compound, symmetry, case, theory, result
AlB2N3, "Cm, #8", "(001)-plane biaxial strain: +2.4%, cell clamped out of plane", DFT (LDA), hole conductivity effective mass (directional harmonic mean) 1.035 m_0; strain energy per atom 25.13 meV atom⁻¹; direction-averaged in-plane stress σ_ip (positive for tension) 18.31 GPa
CdHg2Se8Zn5, "Pm, #6", lattice parameters set to CdHg2Zn5S8 values, PBE0@PBE, theoretical minimum vertical band gap 2.451 eV
BiGaInSb, "R3m, #160", -, PET-OMat-S (machine-learned potential), volume 35.2 Å3/atom
Cd3Te4Zn, "P-43m, #215", -, PBE0@PBE, theoretical band gap 2.34 eV